DFT results

formula; method; remark; result
amorphous Nb64Zr36 oxide; r²SCAN+rVV10; a learned potential made the glass; "density 4.758 g/cm³; Young's modulus 91.3 GPa; mean coordination of the cations 5.94; mean bond length 2.030 Å; formation energy -3.11 eV/atom"
amorphous ZrSrScOxNy (Zr:Sr:Sc = 76:18:6, O:N = 80:20); r²SCAN+rVV10; a learned potential made the glass; "density 5.209 g/cm³; Young's modulus 123 GPa; mean coordination of the cations 6.20; mean bond length 2.235 Å; formation energy -3.19 eV/atom"
amorphous Al0.38Ti0.37Hf0.19Zr0.06O1.81; r²SCAN+rVV10; a learned potential made the glass; "density 5.014 g/cm³; Young's modulus 139 GPa; mean coordination of the cations 5.49; mean bond length 1.956 Å; formation energy -3.38 eV/atom"
amorphous Hf51Ba40Ti9 oxide; r²SCAN+rVV10; a learned potential made the glass; "density 6.973 g/cm³; Young's modulus 78.1 GPa; mean coordination of the cations 6.35; mean bond length 2.387 Å; formation energy -3.53 eV/atom"
amorphous In0.73Si0.21Ga0.06O1.605; r²SCAN+rVV10; a learned potential made the glass; "density 5.847 g/cm³; Young's modulus 97.0 GPa; mean coordination of the cations 5.21; mean bond length 2.057 Å; formation energy -2.07 eV/atom"
amorphous N23Ni15W62; DFT-r2SCAN; a learned potential made the glass; "density 15.76 g/cm³; mean coordination 10.4; mean bond length 2.660 Å; formation energy 0.116 eV/atom"
amorphous Ge31S25Sb29Te15; r²SCAN+rVV10; a learned potential made the glass; "density 4.992 g/cm³; Young's modulus 31.3 GPa; mean coordination 2.97; mean bond length 2.598 Å; formation energy -0.0300 eV/atom"
amorphous Ta0.82La0.12Nb0.06O2.38; r²SCAN+rVV10; a learned potential made the glass; "density 7.287 g/cm³; Young's modulus 88.0 GPa; mean coordination of the cations 5.91; mean bond length 2.052 Å; formation energy -3.12 eV/atom"
amorphous Y0.37Ti0.31Hf0.19Si0.13O1.815; r²SCAN+rVV10; a learned potential made the glass; "density 5.287 g/cm³; Young's modulus 119 GPa; mean coordination of the cations 5.91; mean bond length 2.102 Å; formation energy -3.57 eV/atom"
amorphous Co79Ni10Zr11; DFT-r2SCAN; a learned potential made the glass; "density 8.582 g/cm³; mean coordination 12.5; mean bond length 2.582 Å; formation energy -0.000779 eV/atom"
amorphous Hf85Si8Zr7 oxide; r²SCAN+rVV10; a learned potential made the glass; "density 8.611 g/cm³; Young's modulus 135 GPa; mean coordination of the cations 6.22; mean bond length 2.082 Å; formation energy -3.65 eV/atom"
amorphous As13Ge27Sb20Se40; r²SCAN+rVV10; a learned potential made the glass; "density 4.979 g/cm³; Young's modulus 25.8 GPa; mean coordination 2.90; mean bond length 2.539 Å; formation energy -0.0665 eV/atom"
amorphous Hf56Si15Zr15Al14 oxide; r²SCAN+rVV10; a learned potential made the glass; "density 7.080 g/cm³; Young's modulus 135 GPa; mean coordination of the cations 5.79; mean bond length 2.029 Å; formation energy -3.52 eV/atom"
amorphous B25Co62Sc13; DFT-r2SCAN; a learned potential made the glass; "density 6.991 g/cm³; mean coordination 11.9; mean bond length 2.464 Å; formation energy -0.126 eV/atom"
amorphous Si50P28Ti15B7 oxide; r²SCAN+rVV10; a learned potential made the glass; "density 2.487 g/cm³; Young's modulus 62.8 GPa; mean coordination of the cations 4.10; mean bond length 1.634 Å; formation energy -2.77 eV/atom"
amorphous Al0.64Si0.31P0.05O1.705; r²SCAN+rVV10; a learned potential made the glass; "density 2.773 g/cm³; Young's modulus 110 GPa; mean coordination of the cations 4.26; mean bond length 1.736 Å; formation energy -3.06 eV/atom"
amorphous ZrYHfOxNy (Zr:Y:Hf = 64:20:16, O:N = 50:50); r²SCAN+rVV10; a learned potential made the glass; "density 6.140 g/cm³; Young's modulus 135 GPa; mean coordination of the cations 5.78; mean bond length 2.187 Å; formation energy -2.67 eV/atom"
amorphous Zn75Si15In10 oxide; r²SCAN+rVV10; a learned potential made the glass; "density 5.162 g/cm³; Young's modulus 93.1 GPa; mean coordination of the cations 4.26; mean bond length 1.953 Å; formation energy -1.88 eV/atom"
amorphous Hf0.37La0.31Al0.25Ba0.07O1.65; r²SCAN+rVV10; a learned potential made the glass; "density 6.768 g/cm³; Young's modulus 103 GPa; mean coordination of the cations 6.10; mean bond length 2.256 Å; formation energy -3.60 eV/atom"
amorphous Al0.41Hf0.36Zr0.23O1.795; r²SCAN+rVV10; a learned potential made the glass; "density 6.270 g/cm³; Young's modulus 142 GPa; mean coordination of the cations 5.60; mean bond length 2.008 Å; formation energy -3.51 eV/atom"
amorphous Si55Al45 oxide; r²SCAN+rVV10; a learned potential made the glass; "density 2.572 g/cm³; Young's modulus 87.5 GPa; mean coordination of the cations 4.16; mean bond length 1.701 Å; formation energy -3.03 eV/atom"
amorphous B0.47Mg0.19Zr0.18Si0.16O1.575; r²SCAN+rVV10; a learned potential made the glass; "density 3.102 g/cm³; Young's modulus 83.9 GPa; mean coordination of the cations 4.26; mean bond length 1.777 Å; formation energy -2.91 eV/atom"
amorphous Nb63Ti37 oxide; r²SCAN+rVV10; a learned potential made the glass; "density 4.293 g/cm³; Young's modulus 83.2 GPa; mean coordination of the cations 5.58; mean bond length 1.947 Å; formation energy -2.99 eV/atom"
amorphous Si0.62Na0.31Ca0.07O1.465; r²SCAN+rVV10; a learned potential made the glass; "density 2.384 g/cm³; Young's modulus 53.8 GPa; mean coordination of the cations 4.38; mean bond length 1.957 Å; formation energy -2.85 eV/atom"
amorphous Si52La29Zr19 oxynitride with 35% N; r²SCAN+rVV10; a learned potential made the glass; "density 4.596 g/cm³; Young's modulus 114 GPa; mean coordination of the cations 5.32; mean bond length 2.131 Å; formation energy -2.66 eV/atom"
melt-quenched amorphous Zr₂₀.₅La₁₁.₅Al₃.₉O₆₄.₁; r²SCAN+rVV10; a learned potential made the glass; "density 5.594 g/cm³; Young's modulus 116 GPa; mean coordination of the cations 6.42; mean bond length 2.241 Å; formation energy -3.67 eV/atom"
amorphous Si70Ca30 oxynitride with 19% N; r²SCAN+rVV10; a learned potential made the glass; "density 2.680 g/cm³; Young's modulus 86.3 GPa; mean coordination of the cations 4.63; mean bond length 1.964 Å; formation energy -2.71 eV/atom"
amorphous Sn0.5Al0.4Ge0.1O1.8; r²SCAN+rVV10; a learned potential made the glass; "density 5.361 g/cm³; Young's modulus 132 GPa; mean coordination of the cations 5.35; mean bond length 1.961 Å; formation energy -2.26 eV/atom"
amorphous Hf0.74Zr0.14Nb0.12O2.06; r²SCAN+rVV10; a learned potential made the glass; "density 8.175 g/cm³; Young's modulus 129 GPa; mean coordination of the cations 6.37; mean bond length 2.095 Å; formation energy -3.59 eV/atom"
amorphous Fe79P16Si5; DFT-r2SCAN; a learned potential made the glass; "density 7.041 g/cm³; mean coordination 12.2; mean bond length 2.567 Å; formation energy -0.0998 eV/atom"
amorphous Hf0.54Y0.46O1.77; r²SCAN+rVV10; a learned potential made the glass; "density 7.632 g/cm³; Young's modulus 129 GPa; mean coordination of the cations 6.46; mean bond length 2.203 Å; formation energy -3.81 eV/atom"
amorphous In0.79Zn0.11Zr0.1O1.495; r²SCAN+rVV10; a learned potential made the glass; "density 6.567 g/cm³; Young's modulus 110 GPa; mean coordination of the cations 5.54; mean bond length 2.141 Å; formation energy -1.96 eV/atom"